Computed values

| Crystal | Space group | System | Functional | Remark | Result |
|---|---|---|---|---|---|
| GaSbSe3 | - | sheet, on the lattice of InSbSe3 | DFT-r2SCAN | - | electronic DOS in a window of about ±0.2 eV centered on the Fermi energy 0.298 states/eV per atom |
| Au3Li | Pm-3m | - | DFT-PBEsol | doubtful | electronic DOS in a window of about ±0.2 eV centered on the Fermi energy 0.249 states/eV per atom; Fermi-surface average of v_F 8.098 10⁵ m/s |
| double perovskite La2CrFeO6 | R-3, #148 | -3% axial strain in the [0001] direction | WC | not the ground state | electronic DOS in a window of about ±0.2 eV centered on the Fermi energy 0.590 states/eV per atom; degree of spin polarisation around E_F 15.18 %; largest local magnetic moment (spin contribution) 3.637 μ_B |
| monoclinic CrFeAlSb | P21, #4 | - | optB86b-vdW | doubtful: the average over energy may be far from the value at the Fermi level itself, and can even change the other way | electronic DOS in a window of about ±0.2 eV centered on the Fermi energy 0.679 states/eV per atom; degree of spin polarisation around E_F -21.22 % |
| YFeS3 | Pm-3m | - | DFT-r2SCAN | - | electronic DOS in a window of about ±0.2 eV centered on the Fermi energy 0.596 states/eV per atom; degree of spin polarisation around E_F -66.26 %; largest local magnetic moment (spin contribution) 2.735 μ_B |
| TiNb4C2N3 | R-3m | - | DFT-r2SCAN | - | electronic DOS in a window of about ±0.2 eV centered on the Fermi energy 0.382 states/eV per atom |
| orthorhombic RuCoNiSi6 | Imm2, #44 | under an applied pressure of 16 GPa | DFT-PBEsol | - | electronic DOS in a window of about ±0.2 eV centered on the Fermi energy 0.302 states/eV per atom |
| Cu2MnGaSe4 | I-4 | -1% uniaxial strain along [001] | DFT-PBEsol | - | electronic DOS in a window of about ±0.2 eV centered on the Fermi energy 0.319 states/eV per atom; degree of spin polarisation around E_F 99.90 %; largest local magnetic moment (spin contribution) 3.812 μ_B; energy difference ΔE with respect to the unstrained lattice 0.277 meV/atom; applied uniaxial stress (σ > 0 for tension) -0.359 GPa |
| WMoGe2Si2 | C2/m | - | DFT-PBE | - | electronic DOS in a window of about ±0.2 eV centered on the Fermi energy 0.135 states/eV per atom |
| orthorhombic TaNbN2 | Imm2, #44 | - | DFT-PBEsol | doubtful | electronic DOS in a window of about ±0.2 eV centered on the Fermi energy 0.067 states/eV per atom |
| hexagonal Zr3C2 | P63/mmc, #194 | - | rSCAN | - | electronic DOS in a window of about ±0.2 eV centered on the Fermi energy 0.240 states/eV per atom |
| CaF2-type nickel disilicide | - | -1% axial strain in the [001] direction | DFT-PBE | - | electronic DOS in a window of about ±0.2 eV centered on the Fermi energy 0.294 states/eV per atom; Fermi-surface average of v_F 6.571 10⁵ m/s |